1. AlN(101̄0) (clean surface), surface Al atom (bonded to 3 N, and to W of the adsorbate; 0.1 Å above the adsorbate-free surface's top heavy atom) beside reacted W(CO)6 (split into C6O5W (on Al and N) and O (on Al)), adsorbate coverage of 1.08 per nm²: PBEsol ΔSCF on r2SCAN+rVV10 geometries (remark: its lab check passed, but had no case like this; its calibration, in a metal, may not carry over; other products may be lower) Al 2p3/2 binding energy (referenced to the vacuum level of the adsorbate-free surface, calibrated to one measured line) 78.57 eV
2. α-Al₂O₃(0001) with mixed termination after chlorination, 5.1 terminal Cl and 5.1 bridging OH per square nanometre, surface Al atom (bonded to 3 O and Cl, and to O of the adsorbate; 1.9 Å below the adsorbate-free surface's top heavy atom; one of 2 alike) beside the adsorbed product of the step O-H* + Ti(OiPr)4 → O-Ti(OiPr)3* + iPrOH, adsorbate coverage of 0.73 per nm²: PBEsol ΔSCF on r2SCAN+rVV10 geometries (remark: its lab check passed, but had no case like this; its calibration, in a metal, may not carry over; the product may have lower forms) Al 2p3/2 binding energy (referenced to the vacuum level of the adsorbate-free surface, calibrated to one measured line) 81.22 eV
3. hydroxylated (001) face of monoclinic-phase ZrO₂ bearing 7.5 bridging OH groups per square nanometer, Al atom (in CH3AlCl; bonded to C and Cl, and to 3 O of the surface) of the adsorbed product of the step O-H* + AlMe2Cl → O-AlMeCl* + CH4, adsorbate coverage of 0.93 per nm²: r2SCAN ΔSCF on r2SCAN+rVV10 geometries (remark: its lab check passed, but had no case like this; its calibration, in a metal, may not carry over; the product may have lower forms) Al 2p3/2 binding energy (referenced to the vacuum level of the adsorbate-free surface, calibrated to one measured line) 78.45 eV
4. clean Al(111) surface, surface Al atom (bonded to 9 Al, and to O of the adsorbate; 0.1 Å above the adsorbate-free surface's top heavy atom) beside reacted RuO4 (split into O3Ru (on Al) and O (on Al)), adsorbate coverage of 0.91 per nm²: PBEsol ΔSCF on r2SCAN+rVV10 geometries (remark: its lab check passed, but had no case like this; other products may be lower) BE(Al 2p3/2) relative to the Fermi edge with single-line experimental calibration 73.17 eV, XPS chemical shift of Al 2p3/2 from the substrate component 0.52 eV
5. clean W(110) surface, Al atom (in C2H6Al; bonded to 2 C, and to 4 W of the surface) of the adsorbed product of the step AlHMe2 → AlMe2* + H*, adsorbate coverage of 0.88 per nm²: RPBE ΔSCF on r2SCAN+rVV10 geometries (remark: its lab check passed, but had no case like this; its calibration, in a metal, may not carry over; the product may have lower forms) BE(Al 2p3/2) relative to the Fermi edge with single-line experimental calibration 72.31 eV
6. Si₀.₅Ge₀.₅(100) with Si–OH and Ge–H on every dimer, alternating sides along the dimer row, Al atom (in C2H6Al; bonded to 2 C, and to O of the surface) of the adsorbed product of the step O-H* + AlMe3 → O-AlMe2* + CH4, adsorbate coverage of 0.82 per nm²: PBEsol ΔSCF on r2SCAN+rVV10 geometries (remark: its lab check passed, but had no case like this; one random arrangement of the alloy; its calibration, in a metal, may not carry over; the product may have lower forms) Al 2p3/2 binding energy (referenced to the vacuum level of the adsorbate-free surface, calibrated to one measured line) 78.47 eV
7. F-covered Si(100)-p(2×1) with all dimers doubly occupied (one F per dimer Si), Al atom (in C4H10Al; bonded to 2 C, and to 2 F of the surface) of reacted AlEt3 (split into C4H10AlF (with F from the slab, on F) and C2H5 (on Si)), adsorbate coverage of 0.85 per nm²: r2SCAN ΔSCF on r2SCAN+rVV10 geometries (remark: its lab check passed, but had no case like this; its calibration, in a metal, may not carry over; other products may be lower) Al 2p3/2 binding energy (referenced to the vacuum level of the adsorbate-free surface, calibrated to one measured line) 79.48 eV